Calculated properties

* ordered ZnSe0.5Te0.5 (R3m): rev-vdW-DF2 hole eff. mass (directional harmonic avg.) 0.162 m_e
* Te2W, freestanding sheet: PW91 near-Fermi-level density of states (DOS, window half-width ≈ 0.2 eV) 0.165 states/eV per atom
* KLuO6Ti2 (Amm2): GGA-PBEsol average electron effective mass 1.82 m_e
* Cl6CoTi (R3): optB88-vdW maximum spin magnetic moment on a single atom 2.397 μB
* NaCl-type BiSc: SevenNet-0 (machine-learned potential) VRH shear modulus G 16.18 GPa, aggregate Young's modulus Y (VRH) 44.03 GPa, C11 117.6 GPa, C12 20.45 GPa, C44 6.04 GPa, Hill-averaged Poisson ratio 0.361
* HfIn2MgO6 (P-3m1): mBJ (remark: doubtful) hole eff. mass (directional harmonic avg.) 2.493 m_e
* BaGe2MgO8Sr2 (P-3m1), -4.5% biaxial strain parallel to (0001), zero out-of-plane strain: GLLB-SC computed energy gap 7.01 eV
* H2Pd2Th (P6/mmm): GGA-PBEsol bulk modulus 147 GPa